Calculations on the reaction Zr(CH3O)(MeCp)(CH3)* → Zr(CH3O)(CH3)* + (MeCp)* on Al-terminated D023-ZrAl3(110) with harmonic transition-state theory on r2SCAN+rVV10//rev-vdW-DF2 (remark: the same calculation in rev-vdW-DF2 missed its lab check on barriers; the barrier may be too low, as DFT didn't follow the whole path; a much lower path may exist) yield a log10 of the forward rate coefficient in s⁻¹ at 200 °C of -3.0, a log10 of the forward rate coefficient in s⁻¹ at 300 °C of -0.2, a log10 of the forward rate coefficient in s⁻¹ at 400 °C of 1.8 and a lg(k<sub>rev</sub>/s⁻¹) at 300 °C, site-normalised, unit coverages of 5.7.
Calculations on SiH<sub>4</sub>* → SiH<sub>3</sub>* + H* on the Si-terminated tetragonal MoSi<sub>2</sub>(112) surface with 1.8 C<sub>6</sub>H<sub>6</sub>/nm² preadsorbed (surface cell area 1.65 nm²) with harmonic transition-state theory on RPBE//rev-vdW-DF2 (remark: the reactant is unbound in this method, so this means little) yield a log10 of the forward rate coefficient in s⁻¹ at 200 °C of 6.4, a log10 of the forward rate coefficient in s⁻¹ at 300 °C of 7.2 and a log10 of the forward rate coefficient in s⁻¹ at 400 °C of 7.8.
With harmonic transition-state theory on RPBE//rev-vdW-DF2, we obtain for the elementary reaction Si<sub>3</sub>H<sub>8</sub>* → SiH<sub>3</sub>SiHSiH<sub>3</sub>* + H* on the Si-terminated (111) surface of C54-phase TiSi<sub>2</sub> at a preadsorbed Br coverage of 8.8 nm⁻² (surface cell area 1.36 nm²) (remark: the surface itself rearranges; the layer rearranges into a lower form than its reference; it may split as it lands; the layer has a lower arrangement that the search missed; counts from the reactant's rearranged layer; the top may be too high, as its layer is in a higher form than the reactant's; the search may have missed a lower arrangement of the layer; may include a further rebuilding of the surface; the layer is metastable; the reactant is unbound in this method, so this means little) a log10 of the forward rate coefficient in s⁻¹ at 200 °C of -24.6, a log10 of the forward rate coefficient in s⁻¹ at 300 °C of -18.3 and a log10 of the forward rate coefficient in s⁻¹ at 400 °C of -13.9.
With harmonic transition-state theory on RPBE//rev-vdW-DF2, we obtain for the loss of one O atom from adsorbed O<sub>3</sub> to the Rh(111) surface, leaving O<sub>2</sub>* and O*, at a CO precoverage of 9.9 per nm² (surface cell area 1.01 nm²) (remark: it may split as it lands) a log10 of the forward rate coefficient in s⁻¹ at 200 °C of 13.0, a log10 of the forward rate coefficient in s⁻¹ at 300 °C of 13.1 and a log10 of the forward rate coefficient in s⁻¹ at 400 °C of 13.1.
With harmonic transition-state theory on rev-vdW-DF2, we obtain for F–P bond cleavage in adsorbed PF, leaving F* and P*, on Ni<sub>2</sub>Al<sub>3</sub>(10-11) with Al termination (remark: this method missed its lab check on barriers) a log10 of the forward rate coefficient in s⁻¹ at 200 °C of 8.6, a log10 of the forward rate coefficient in s⁻¹ at 300 °C of 9.3, a log10 of the forward rate coefficient in s⁻¹ at 400 °C of 9.8 and a lg(k<sub>rev</sub>/s⁻¹) at 300 °C, site-normalised, unit coverages of -10.6.
With harmonic transition-state theory on optB88-vdW//rev-vdW-DF2, we obtain for CH<sub>3</sub>CH<sub>2</sub>I(ads) → CH<sub>3</sub>CHI(ads) + H(ads) on Mo(110) at an I precoverage of 5.3 nm⁻² (surface cell area 1.12 nm²) (remark: the same calculation in rev-vdW-DF2 missed its lab check on clean surfaces' barriers; the barrier may be too high, as the path starts above the reactants' lowest state; the layer rearranges into a higher form than its reference, and a lower one may exist) a log10 of the forward rate coefficient in s⁻¹ at 200 °C of 0.1, a log10 of the forward rate coefficient in s⁻¹ at 300 °C of 2.2, a log10 of the forward rate coefficient in s⁻¹ at 400 °C of 3.7 and a log10(s<sub>r</sub>) at 300 °C, with s<sub>r</sub> the reactive sticking coefficient without blocking by the layer of -7.8.
With harmonic transition-state theory on optB88-vdW//rev-vdW-DF2, we obtain for loss of one H atom from adsorbed Mo(OH)Cl<sub>4</sub> to the surface, forming MoOCl<sub>4</sub>* and H*, on Si-terminated Mo<sub>5</sub>Si<sub>3</sub>(110) (remark: the same calculation in rev-vdW-DF2 missed its lab check on barriers) a log10 of the forward rate coefficient in s⁻¹ at 200 °C of 5.7, a log10 of the forward rate coefficient in s⁻¹ at 300 °C of 7.0, a log10 of the forward rate coefficient in s⁻¹ at 400 °C of 7.9 and a lg(k<sub>rev</sub>/s⁻¹) at 300 °C, site-normalised, unit coverages of 4.4.
With harmonic transition-state theory on r2SCAN+rVV10//rev-vdW-DF2, we obtain for CH<sub>3</sub>CH(CH<sub>3</sub>)NC(CH<sub>2</sub>)NC(CH<sub>3</sub>)CH<sub>3</sub>(ads) → CH<sub>3</sub>CH(CH<sub>3</sub>)NC(CH<sub>2</sub>)NC(CH<sub>2</sub>)CH<sub>3</sub>(ads) + H(ads) on Al/Cu-terminated η2-CuAl(001) in the b < c < a axis setting (remark: the same calculation in rev-vdW-DF2 missed its lab check on barriers; the barrier may be far too high, as the path may not begin at the reactant's lowest pose) a log10 of the forward rate coefficient in s⁻¹ at 200 °C of 5.1, a log10 of the forward rate coefficient in s⁻¹ at 300 °C of 6.5, a log10 of the forward rate coefficient in s⁻¹ at 400 °C of 7.5 and a lg(k<sub>rev</sub>/s⁻¹) at 300 °C, site-normalised, unit coverages of 2.4.
Calculations on RuO(CH<sub>2</sub>CHCHCH<sub>2</sub>)* dissociation into RuO* and CH<sub>2</sub>CHCHCH<sub>2</sub>* on Ru(10-15) with harmonic transition-state theory on r2SCAN+rVV10//rev-vdW-DF2 (remark: the same calculation in rev-vdW-DF2 missed its lab check on barriers; a bond is so stretched that an adsorbate may be little more than its pieces) yield a log10 of the forward rate coefficient in s⁻¹ at 200 °C of 9.2 and a log10 of the forward rate coefficient in s⁻¹ at 300 °C of 9.8.
With harmonic transition-state theory on r2SCAN+rVV10//rev-vdW-DF2, we obtain for the reaction Si3H8* + F* → SiH3SiH2SiH2* + HF* on Si/Ti-terminated Ti5Si3(0001) (remark: the same calculation in rev-vdW-DF2 missed its lab check on barriers; run without spin, with rev-vdW-DF2's change with spin added; the program warned about an electronic state; a much lower path may exist; only an estimate, as no saddle converged) a log10 of the forward rate constant in site⁻¹ s⁻¹ at 200 °C and unit coverages of -13.1, a log10 of the forward rate constant in site⁻¹ s⁻¹ at 300 °C and unit coverages of -8.5 and a log10 of the forward rate constant in site⁻¹ s⁻¹ at 400 °C and unit coverages of -5.3.
With harmonic transition-state theory on optB88-vdW//rev-vdW-DF2, we obtain for the reaction Rh(CH2CHCH2)(CO)2* → Rh(CH2CCH2)(CO)2* + H* on Si-terminated MnP-type RhSi(011) (axes b < a < c) precovered with 7.6 CH3 per nm² (1.58 nm² cell) (remark: the same calculation in rev-vdW-DF2 missed its lab check on clean surfaces' barriers; the layer rearranges into a higher form than its reference, and a lower one may exist; the barrier may be far too high, as the path may not begin at the reactant's lowest pose; the search may have missed a lower arrangement of the layer; the barrier may be too low, as DFT didn't follow the whole path; may be too fast, as any rise to the separated fragments isn't counted) a log10 of the forward rate coefficient in s⁻¹ at 200 °C of -4.4, a log10 of the forward rate coefficient in s⁻¹ at 300 °C of -1.1 and a log10 of the forward rate coefficient in s⁻¹ at 400 °C of 1.3.
Calculations on the reaction Al(CH3CH(CH2)CH3)2* + Ni(tmeda)Cl2* → Al(CH3CH(CH2)CH3)2Cl* + Ni(tmeda)Cl* on Al/Ni-terminated NiAl(110) (tmeda: tetramethylethylenediamine) with harmonic transition-state theory on rev-vdW-DF2 (remark: this method missed its lab check on barriers; the path may rise further; only an estimate, as no saddle converged; further bonds break past the saddle) yield a log10 of the forward rate constant in site⁻¹ s⁻¹ at 200 °C and unit coverages of 8.7, a log10 of the forward rate constant in site⁻¹ s⁻¹ at 300 °C and unit coverages of 9.2, a log10 of the forward rate constant in site⁻¹ s⁻¹ at 400 °C and unit coverages of 9.6 and a lg(k<sub>rev</sub>/s⁻¹) at 300 °C, site-normalised, unit coverages of 0.4.
With harmonic transition-state theory on optB88-vdW//rev-vdW-DF2, we obtain for the conversion of Al(CH₃CH(CH₂)CH₃)2* and RuCl₂(CO)₃* into Al(CH₃CH(CH₂)CH₃)2Cl* and RuCl(CO)₃* on aluminum/ruthenium-terminated RuAl(110) (remark: the same calculation in rev-vdW-DF2 missed its lab check on barriers; the saddle has no imaginary mode on a rigid slab) a log10 of the forward rate constant in site⁻¹ s⁻¹ at 200 °C and unit coverages of 12.2, a log10 of the forward rate constant in site⁻¹ s⁻¹ at 300 °C and unit coverages of 12.2, a log10 of the forward rate constant in site⁻¹ s⁻¹ at 400 °C and unit coverages of 12.2 and a lg(k<sub>rev</sub>/s⁻¹) at 300 °C, site-normalised, unit coverages of 5.7.
Calculations on the reaction SiH2I2* → SiH2I* + I* on Ni-terminated δ-Ni2Si(100) (axes b < a < c) precovered with 5.7 I per nm² (surface cell area 1.05 nm²) with harmonic transition-state theory on optB88-vdW//rev-vdW-DF2 (remark: the same calculation in rev-vdW-DF2 missed its lab check on clean surfaces' barriers; an adsorbed state may be short-lived; a lower path, on which other bonds change too, may exist) yield a log10 of the forward rate coefficient in s⁻¹ at 200 °C of 1.5, a log10 of the forward rate coefficient in s⁻¹ at 300 °C of 3.4, a log10 of the forward rate coefficient in s⁻¹ at 400 °C of 4.8 and a lg(k<sub>rev</sub>/s⁻¹) at 300 °C, site-normalised, unit coverages of 3.8.
Calculations on the reaction Ir(acac)(CO)2* → Ir(CO)2* + acac* on Ir(211) precovered with 1.6 acac per nm² (1.82 nm² cell, acac: acetylacetonate) with harmonic transition-state theory on r2SCAN+rVV10//rev-vdW-DF2 (remark: the same calculation in rev-vdW-DF2 missed its lab check on clean surfaces' barriers; the layer rearranges into a higher form than its reference, and a lower one may exist; the layer has a lower arrangement that the search missed; the barrier may be too high, as the path starts above the reactants' lowest state; the search may have missed a lower arrangement of the layer; may be too fast, as any rise to the separated fragments isn't counted) yield a log10 of the forward rate coefficient in s⁻¹ at 200 °C of 8.8, a log10 of the forward rate coefficient in s⁻¹ at 300 °C of 9.4 and a log10 of the forward rate coefficient in s⁻¹ at 400 °C of 9.8.
With harmonic transition-state theory on optB88-vdW//rev-vdW-DF2, we obtain for the reaction Ni(EtCp)2* → Ni(cyclo[C(CHCH3)CHCHCHCH])(EtCp)* + H* on Ni/Si-terminated NiSi(111) precovered with 5.2 Cl per nm² (1.54 nm² cell) (remark: the same calculation in rev-vdW-DF2 missed its lab check on clean surfaces' barriers; the layer rearranges into a higher form than its reference, and a lower one may exist; the search may have missed a lower arrangement of the layer; may be too fast, as any rise to the separated fragments isn't counted) a log10 of the forward rate coefficient in s⁻¹ at 200 °C of 5.9, a log10 of the forward rate coefficient in s⁻¹ at 300 °C of 7.2 and a log10 of the forward rate coefficient in s⁻¹ at 400 °C of 8.1.
With harmonic transition-state theory on r2SCAN+rVV10//rev-vdW-DF2, we obtain for the reaction Al(C2H5)2(EtCp)* → Al(C2H5)(EtCp)* + C2H5* on Al/Co-terminated CoAl(110) (remark: the same calculation in rev-vdW-DF2 missed its lab check on barriers; an adsorbate's ring lies on the surface, and has nearly left its metal; the slab's lower magnetic state isn't used) a log10 of the forward rate coefficient in s⁻¹ at 200 °C of 12.4, a log10 of the forward rate coefficient in s⁻¹ at 300 °C of 12.4 and a log10 of the forward rate coefficient in s⁻¹ at 400 °C of 12.4.
With harmonic transition-state theory on r2SCAN+rVV10//rev-vdW-DF2, we obtain for SiICH<sub>3</sub>_ad → CH<sub>3</sub>_ad + SiI_ad on ZrSi<sub>2</sub>(021) (Si-term., c < a < b) (remark: the same calculation in rev-vdW-DF2 missed its lab check on barriers) a log10 of the forward rate coefficient in s⁻¹ at 200 °C of -2.7, a log10 of the forward rate coefficient in s⁻¹ at 300 °C of -0.1, a log10 of the forward rate coefficient in s⁻¹ at 400 °C of 1.8 and a lg(k<sub>rev</sub>/s⁻¹) at 300 °C, site-normalised, unit coverages of -5.4.
Calculations on SiHBr<sub>3</sub>(ads) → SiBr<sub>3</sub>(ads) + H(ads) on HfSi(210) (Si termination, b < c < a setting) with harmonic transition-state theory on optB88-vdW//rev-vdW-DF2 (remark: the same calculation in rev-vdW-DF2 missed its lab check on barriers; it probably has a faster way to split) yield a log10 of the forward rate coefficient in s⁻¹ at 200 °C of 12.4, a log10 of the forward rate coefficient in s⁻¹ at 300 °C of 12.4, a log10 of the forward rate coefficient in s⁻¹ at 400 °C of 12.4, a lg(k<sub>rev</sub>/s⁻¹) at 300 °C, site-normalised, unit coverages of 8.3 and a log10 of the reaction probability per incident gas molecule at 300 °C of 0.0.
Calculations on cyclo[CH(O)CHCHCHCH]_ads → Cp_ads + O_ads on the (111) facet of Cu with harmonic transition-state theory on r2SCAN+rVV10//rev-vdW-DF2 (remark: the same calculation in rev-vdW-DF2 missed its lab check on barriers) yield a log10 of the forward rate coefficient in s⁻¹ at 200 °C of 8.0, a log10 of the forward rate coefficient in s⁻¹ at 300 °C of 9.0, a log10 of the forward rate coefficient in s⁻¹ at 400 °C of 9.7 and a lg(k<sub>rev</sub>/s⁻¹) at 300 °C, site-normalised, unit coverages of 1.4.
With harmonic transition-state theory on r2SCAN+rVV10//rev-vdW-DF2, we obtain for Mo(C<sub>6</sub>H<sub>6</sub>)<sub>2</sub>(NH<sub>3</sub>)_ads → Mo(C<sub>6</sub>H<sub>6</sub>)<sub>2</sub>_ads + NH<sub>3</sub>_ads on Mo<sub>2</sub>N(001) (β phase, Mo/N surface termination) (remark: the same calculation in rev-vdW-DF2 missed its lab check on barriers; an adsorbate's ring lies on the surface, and has nearly left its metal; no saddle, as the path falls straight to the products) a log10 of the forward rate coefficient in s⁻¹ at 200 °C of -11.8, a log10 of the forward rate coefficient in s⁻¹ at 300 °C of -7.0 and a log10 of the forward rate coefficient in s⁻¹ at 400 °C of -3.7.
With harmonic transition-state theory on RPBE//rev-vdW-DF2, we obtain for the SiH<sub>3</sub>SiHSiH<sub>3</sub>–H bond-breaking step Si<sub>3</sub>H<sub>8</sub>* → SiH<sub>3</sub>SiHSiH<sub>3</sub>* + H* on Si-terminated NiSi<sub>2</sub>(111) with 1.7 PF<sub>3</sub> nm⁻² preadsorbed (surface cell area 1.15 nm²) (remark: the reactant is unbound in this method, so this means little) a log10 of the forward rate coefficient in s⁻¹ at 200 °C of 5.3, a log10 of the forward rate coefficient in s⁻¹ at 300 °C of 6.5 and a log10 of the forward rate coefficient in s⁻¹ at 400 °C of 7.4.
With harmonic transition-state theory on rev-vdW-DF2, we obtain for the reaction Ti(CH3)Cl* → TiCl* + CH3* on Al-terminated Al3Ti(110) precovered with 5.7 Al(CH3) per nm² (1.4 nm² cell) (remark: this method missed its lab check on clean surfaces' barriers; the layer has a lower arrangement that the search missed; the saddle has no imaginary mode on a rigid slab; the search may have missed a lower arrangement of the layer) a log10 of the forward rate coefficient in s⁻¹ at 200 °C of 5.5, a log10 of the forward rate coefficient in s⁻¹ at 300 °C of 6.8 and a log10 of the forward rate coefficient in s⁻¹ at 400 °C of 7.7.
With harmonic transition-state theory on RPBE//rev-vdW-DF2, we obtain for H transfer to the surface (AlH(CH<sub>3</sub>)<sub>2</sub>* → Al(CH<sub>3</sub>)<sub>2</sub>* + H*) on the Al-terminated Al<sub>3</sub>Ta(110) slab with a preadsorbed Br layer of 7.2 atoms nm⁻² (surface cell area 1.4 nm²) (remark: the surface itself rearranges; the layer rearranges into a lower form than its reference; the layer has a lower arrangement that the search missed; the barrier may be too high, as the path starts above the reactants' lowest state; the saddle has no imaginary mode on a rigid slab; counts from the reactant's rearranged layer; the top may be too high, as its layer is in a higher form than the reactant's; may include a further rebuilding of the surface) a log10 of the forward rate coefficient in s⁻¹ at 200 °C of -4.0, a log10 of the forward rate coefficient in s⁻¹ at 300 °C of -1.2 and a log10 of the forward rate coefficient in s⁻¹ at 400 °C of 0.7.